Compound	Space group	System	Method	Remark	Result
diffusion of the pair of substitutional Ru and a vacancy on Cu sites along the (211) twin boundary in θ-CuAl2	-	-	DFT-PBEsol	not checked against measurements; a path might leave an antisite behind; may depend on the cell's width; a lower path may exist	migration energy along [01-1] 1.83 eV; migration activation energy in-plane, at right angles to [01-1] 1.83 eV; lowest-direction migration energy relative to bulk -0.12 eV; migration barrier in the easiest direction minus the bulk's, plus the segregation energy -0.75 eV
Ti2AlC	No. 194	Zr diffusing by the vacancy mechanism, substitutional on the Al site, paired with V_Al	RPBE on r²SCAN geometries	not checked against measurements; an upper bound; activation energies built on it missed their lab check	migration energy in the (001) plane 0.86 eV; maximum saddle-point energy of the dopant-moving jumps, with the lowest dopant–vacancy pair as zero 0.54 eV
W2C	P-31m	Sb migration by the interstitial mechanism	optB86b-vdW on r²SCAN geometries	not checked against measurements; a lower, disordered structure isn't counted	migration energy in the (001) plane 0.93 eV; upper limit on the migration energy for diffusion in all three dimensions 3.08 eV; solution energy at the highest saddle point, relative to bulk Sb 9.02 eV
TiN (titanium nitride)	No. 225	Bi diffusing by the vacancy mechanism, substitutional on the N site, paired with V_N	DFT-r2SCAN	not checked against measurements; activation energies built on it missed their lab check	migration barrier in all three dimensions 3.02 eV; maximum saddle-point energy of the dopant-moving jumps, with the lowest dopant–vacancy pair as zero 2.08 eV
diffusion of N_i along the (101) twin interface in TiSi2 (Strukturbericht C54)	-	axes labelled shortest to longest as a, b, c	DFT-PBEsol	not checked against measurements	migration energy along [010] 1.63 eV; migration energy along [-101] 1.53 eV; lowest-direction migration energy relative to bulk 0.72 eV; migration barrier in the easiest direction minus the bulk's, plus the segregation energy 0.15 eV
Ti2AlN	P63/mmc	Ag migration by the interstitial mechanism	HSE06 on r²SCAN geometries	not checked against measurements; a hybrid on so coarse a k-mesh is unreliable in a metal	migration energy in the (001) plane 0.14 eV
RuSi (ruthenium monosilicide)	No. 221	La diffusing by the vacancy mechanism, substitutional on the Ru site, paired with V_Ru	DFT-r2SCAN	not checked against measurements; an upper bound; activation energies built on it missed their lab check	migration barrier in all three dimensions 3.25 eV; maximum saddle-point energy of the dopant-moving jumps, with the lowest dopant–vacancy pair as zero 0.52 eV
BN	F-43m	Ag migration by the interstitial mechanism, path: the lowest for long-range travel, charge 0	DFT-HSE06	not checked against measurements	migration energy 2.87 eV; ΔVm (> 0 if the migration barrier rises under compression) 0.0 Å^3; strain derivative of the migration barrier for biaxial strain in the (001) plane (tensile positive), minimum over orientations -30 meV/%; dE_m/dε for in-plane biaxial strain, (001) plane (ε > 0 in tension, max. over orientations) 33 meV/%; lowest (signed) strain coefficient of the migration energy among orientations, under uniaxial tension along [110] -310 meV/%; upper limit over orientations of the slope of hopping barrier versus tensile strain, uniaxial loading along [110] 280 meV/%